DFT results

initially clean amorphous InGaZnO4 after adsorption of 12.0 HCl/nm², A = 1.16 nm² per surface cell by r2SCAN+rVV10 (remark: a rebuilt layer, which a real surface needn't reach; one patch of a glass that a learned potential made) => vacuum potential energy step change from the unmodified surface, relative to the deep-slab potential 0.44 eV
α-quartz SiO2 (P3221), B on Si's site next to C on Si's site, charge 0, spin 1/2, about C1 symmetry, nucleus: Si with 4 O at 1.61 to 1.62 Å, 4.08 Å from the atom with the most spin by DFT-HSE06 (remark: the isotropic part lacks core polarization) => ²⁹Si Fermi contact term -3.65 MHz, A_dip(²⁹Si) (A∥ = A_iso + 2A_dip) -0.69 MHz
m-phase HfO2 with P21/c symmetry, film constrained in plane to the (001) net of the polar phase, biaxially strained by -2%, in its own energetically favored orientation by DFT-r2SCAN (remark: not checked against measurements) => average low-frequency dielectric constant at constant strain 16.8, static κ normal to the film at fixed strain, long axis out-of-plane, 2-fold axis in-plane 14.5, ⟨ε∞⟩ 4.58, lowest eigenvalue of the clamped static dielectric tensor 14.1, middle principal static relative permittivity at fixed strain 17.8, maximum principal value of the clamped static dielectric tensor (constant strain) 18.6